{"formula": "Q³ α-cristobalite SiO₂(101) surface (4.9 SiOH nm⁻²)", "case": "band of the O-H stretch of OH bonded to Hf and Si (one mode per cell) at the reacting site after the step O-HfCl(OH)2* + H2O → O-Hf(OH)3* + HCl (earlier: HfCl4 binds at O-H and loses Cl as HCl, then H2O replaces the grafted group's Cl with OH, releasing HCl (twice)), computational cell 1.6 nm² in area", "xc": "rev-vdW-DF2", "remark": "not checked against measurements; the product may have lower forms", "IR intensity per cell with the field normal to the surface [km/mol]": 13}
{"formula": "β-Si₃N₄(0001) with no adsorbed species", "case": "band of the C-H stretch of CH3 bonded to two Si (the 3rd highest in wavenumber of 3 such; one mode per cell) at the reacting site after the step SiMe3(NMe2) → SiMe3* + NMe2*, computational cell 1.5 nm² in area", "xc": "r²SCAN+rVV10", "remark": "not checked against measurements; the product may have lower forms", "IR intensity per cell with the field normal to the surface [km/mol]": 24}
{"formula": "bare buckled-dimer Si(100)-p(2×2) surface", "case": "band of the bend of CH bonded to two C and Hf (mixed with the C-C stretch of CH bonded to two C and Hf; antisymmetric deformation of CH3 bonded to N; the highest in wavenumber of 6 such; 2 modes per cell) at the reacting site after the step HfCp(NMe2)3 → Hf(C5H5)(NMe2)2* + NMe2*, computational cell 1.2 nm² in area", "xc": "DFT-PBEsol", "remark": "not checked against measurements; the product may have lower forms", "IR intensity per cell with the field normal to the surface [km/mol]": 0.3}
{"formula": "amorphous InGaZnO4 with 6.9 OH per nm²", "case": "band of the Ga-O stretch of OH bonded to Ga (the higher in wavenumber of 2 such; one mode per cell) at the reacting site before the step O-H* + MoO2Cl2 → O-MoO2Cl* + HCl, 1.2 nm² cell", "xc": "rev-vdW-DF2", "remark": "not checked against measurements; one small patch, and a learned potential made the glass", "IR intensity per cell with the field normal to the surface [km/mol]": 24}
{"formula": "bare (0001)-oriented Ru", "case": "band of the bend of CH bonded to two C, Pt and Ru (the 7th highest in wavenumber of 8 such; 2 modes per cell) at the reacting site after the step Pt(MeCp)Me3 → C9H15Pt* + H* (Pt(MeCp)Me3 dissociates at a C-H bond of the ring's methyl), computational cell 1.0 nm² in area", "xc": "r²SCAN+rVV10", "remark": "not checked against measurements; the product may have lower forms", "IR intensity per cell with the field normal to the surface [km/mol]": 3.0}
{"formula": "bare (111)-oriented Ir", "case": "band of the Zn-C stretch of CH2 bonded to C and Zn (one mode per cell) at the reacting site before the step ZnEt* → Zn* + Et* (earlier: ZnEt2 dissociates at its bond to Et), computational cell 1.0 nm² in area", "xc": "rev-vdW-DF2", "remark": "not checked against measurements", "IR intensity per cell with the field normal to the surface [km/mol]": 2.0}
{"formula": "otherwise hydrogen-terminated Ge(110) surface", "case": "band of the antisymmetric Ge-B stretch of BH2 bonded to two Ge (mixed with the motion of the slab's own bonds; one mode per cell) at the reacting site after the step B2H6(g) → BH3* + BH3(g) (at two bonded surface atoms (bare Ge and bare Ge)), computational cell 1.4 nm² in area", "xc": "DFT-PBEsol", "remark": "not checked against measurements; the product may have lower forms", "IR intensity per cell with the field normal to the surface [km/mol]": 0.6}
{"formula": "hydroxylated monoclinic HfO2(001), with 7.6 bridging OH per nm²", "case": "band of the bend of OH bonded to two Hf (mixed with the antisymmetric Hf-O stretch of O bonded to three Hf; the 3rd highest in wavenumber of 4 such; 2 modes per cell) at the reacting site after the step O-H* + O-HfCl3* → (O)2HfCl2* + HCl (earlier: HfCl4 binds at O-H and loses Cl as HCl; one surface proton had also moved), 1.1 nm² cell", "xc": "r²SCAN+rVV10", "remark": "not checked against measurements; the product may have lower forms", "IR intensity per cell with the field normal to the surface [km/mol]": 42}
{"formula": "bare (110)-oriented Mo", "case": "band of the rock of CH3 bonded to N (the 2nd highest in wavenumber of 4 such; one mode per cell) at the reacting site before the step NMe2* + H* → HNMe2 (earlier: HNMe2 dissociates at a bond to H), computational cell 1.1 nm² in area", "xc": "r²SCAN+rVV10", "remark": "not checked against measurements", "IR intensity per cell with the field normal to the surface [km/mol]": 0.0}